Computed values

r²SCAN+SOC gives the (100) face of CrB-type LaGa (thickness t = 8.9 Å) a density of electronic states g(E) within roughly 0.2 eV on either side of the Fermi level of 0.887 states/eV per atom. DFT-PBEsol gives the Cd$_{\mathrm{Ga}}$ defect in NiGaF$_6$ (space group R$\bar{3}$, No. 148) (1 in every 4 substituted) a unit-cell parameter a of 4.893 Å, a lattice parameter c of 13.25 Å, an average distance from the dopant site to its 6 nearest neighbors of 2.162 Å and a relative change in mean atomic volume of 2.337 %. DFT (r2SCAN) predicts that the (110) face of Y$_3$AlN (space group Cmcm, No. 63) (thickness t = 6.8 Å) has an average nearest-neighbour interatomic distance of 2.426 Å, a distance between the top and bottom atomic planes of the slab of 5.931 Å and a closest atom–atom distance of 2.222 Å. r²SCAN+D3(BJ) predicts that the Sb$_{\mathrm{Sn}}$ defect (site 2 of 2) in TaSn$_4$Se$_{10}$ (space group P$\bar{3}$m1, No. 164) (1 in every 12 substituted) has a unit-cell parameter a of 3.763 Å, a lattice parameter c of 31.24 Å, an average distance from the dopant site to its 6 nearest neighbors of 2.746 Å and a relative change in mean atomic volume of 0.350 %. DFT-PBEsol predicts that SrNiSn2Ge (space group I4mm) has a density of electronic states g(E) within roughly 0.4 eV on either side of the Fermi level of 0.322 states/eV per atom. DFT-PBEsol predicts that BaLaSi$_2$ (space group P2$_1$/m, No. 11) has a density of electronic states g(E) within roughly 0.4 eV on either side of the Fermi level of 0.669 states/eV per atom. DFT (r2SCAN) gives the (001) face of YBiO$_4$ (space group P2/c, No. 13) (thickness t = 5.4 Å) a γ$_{surf}$ of 1.1 J m-2. r²SCAN+D3(BJ) gives the (110) surface of MgRh2Si (space group Fm-3m) (10.5 Å film) a γ$_{surf}$ of 1.9 J m-2. hybrid DFT (HSE06) predicts that CaPd2Sb (space group Pnma) has a calculated band gap of 0.0 eV. DFT (r2SCAN) gives a neutral Ir vacancy in Ti2Ir2Sn (space group P4/mbm) (30-atom cell) an average displacement of first-nearest-neighbor atoms away from the defect site of -0.046 Å and a greatest distance moved by any host atom of 0.167 Å. DFT (LDA) predicts that Zn$_3$Se$_2$Te (space group I$\bar{4}$m2, No. 119) (remark: doubtful: it includes the strain energy of another functional's geometry) has an E$_f$ of -0.6 eV/atom. DFT-PBEsol predicts that the neutral V$_{\mathrm{La}}$ defect in La$_2$Zn$_7$Ga (space group P$\bar{4}$m2, No. 115) (30-site supercell, all Δμ = 0 relative to the elemental phases) has an energy of formation of 3.8 eV. DFT (LDA) predicts that Ba$_5$Se$_4$Te (space group Immm, No. 71) (remark: doubtful: it includes the strain energy of another functional's geometry) has an E$_f$ of -2.1 eV/atom. HSEsol gives the (0001) face of Ca$_2$Mg$_4$Zn (space group R$\bar{3}$m, No. 166) (thickness t = 14.8 Å) (remark: doubtful: it includes the strain energy of another functional's geometry) a γ$_{surf}$ of 0.7 J m-2. DFT-PBEsol predicts that the (10$\bar{1}$0) face of Zr$_3$Ti$_3$Ge$_2$Si (space group P$\bar{6}$2m, No. 189) (thickness t = 18.2 Å) has a γ$_{surf}$ of 2.3 J m-2. hybrid DFT (HSE06) gives the Sr$_{\mathrm{Eu}}$ defect in EuLaI$_4$ (space group C2/c, No. 15) (1 in every 4 substituted) (remark: doubtful) a density of electronic states g(E) within roughly 0.4 eV on either side of the Fermi level of 0.116 states/eV per atom. LDA (VWN) gives ZrAg$_4$ (space group C2/m, No. 12) a density of electronic states g(E) within roughly 0.4 eV on either side of the Fermi level of 0.446 states/eV per atom. DFT (r2SCAN) gives Mg$_5$Rh$_4$In (space group P4/mmm, No. 123) a density of electronic states g(E) within roughly 0.4 eV on either side of the Fermi level of 0.462 states/eV per atom. r²SCAN+D3(BJ) gives a sheet of Mo4ReS8Se2 (space group Cm) (2 layers) (remark: doubtful: the average over energy may be far from the value at the Fermi level itself, and can even change the other way) a density of electronic states g(E) within roughly 0.2 eV on either side of the Fermi level of 0.489 states/eV per atom. DFT (r2SCAN) predicts that the (10-10) surface of W6Ag (space group R-3) (3.4 Å film) has a work function φ of 4.7 eV. DFT-PBEsol gives the neutral Ni$_{\mathrm{Pt}}$ defect (site 2 of 4) in TiPt$_4$Ni$_3$Si$_8$ (space group Pm, No. 6) (32-atom supercell) a density of electronic states g(E) within roughly 0.4 eV on either side of the Fermi level of 0.422 states/eV per atom. DFT (r2SCAN) predicts that the Fe$_{\mathrm{Pt}}$ defect (site 2 of 2) in TiAl3-type VPt$_3$ (1 in every 24 substituted) has a unit-cell parameter a of 3.846 Å, a lattice parameter c of 7.929 Å, an average distance from the dopant site to its 12 nearest neighbors of 2.729 Å and a relative change in mean atomic volume of -0.408 %. MACE-MPA-0 (machine-learned potential) gives a neutral vanadium-on-Ge antisite defect in VW$_4$Ge$_2$Si$_8$ (space group Fmm2, No. 42) (45-site supercell, all Δμ = 0 relative to the elemental phases) an energy of formation of 0.4 eV. DFT (r2SCAN) gives AgCuZn$_2$ (space group I$\bar{4}$m2, No. 119) a density of electronic states g(E) within roughly 0.4 eV on either side of the Fermi level of 0.218 states/eV per atom. DFT (r2SCAN) predicts that the (110) face of HfPdCu (space group I4mm, No. 107) (thickness t = 7.1 Å) has a density of electronic states g(E) within roughly 0.2 eV on either side of the Fermi level of 0.631 states/eV per atom. MS-B86bl gives the (10$\bar{1}$0) face of LaRh$_2$ (space group P6$_3$/mmc, No. 194) (thickness t = 13.9 Å) (remark: doubtful: it includes the strain energy of another functional's geometry) a γ$_{surf}$ of 1.4 J m-2. DFT-PBEsol predicts that CdHg$_2$Zn$_2$S$_5$ (space group R3m, No. 160) (remark: without LO-TO splitting) has a highest-frequency Γ mode without LO–TO splitting of 332 cm⁻¹. hybrid DFT (HSE06) predicts that the (010) face of Rb$_2$In$_2$As$_2$O (space group C2/m, No. 12) (thickness t = 6.4 Å) has a calculated E$_g$^dir of 1.456 eV. DFT-PBEsol predicts that Ti$_5$Te$_4$ (space group I4/m, No. 87) has a density of electronic states g(E) within roughly 0.4 eV on either side of the Fermi level of 0.822 states/eV per atom. hybrid DFT (HSE06) gives the (110) face of CdSbSe$_2$I (space group C2/m, No. 12) (thickness t = 7.9 Å) a calculated band gap of 2.5 eV. HSE06@PBE predicts that GeSiO4 (space group P-421m) has a calculated band gap of 5.1 eV. DFT (LDA) gives the (110) face of Nb$_8$Au (space group I4/mmm, No. 139) (thickness t = 6.8 Å) (remark: doubtful: it includes the strain energy of another functional's geometry) a γ$_{surf}$ of 3.0 J m-2.